When a (111) SrTiO3/LaAlO3 perovskite SL (1 and 1 cation planes in turn, stress-free) is calculated with r2SCAN+rVV10 (remark: not checked against measurements), the total energy relative to the perovskite end members (0.5 SrTiO3 + 0.5 LaAlO3) is 40.7 meV per formula unit.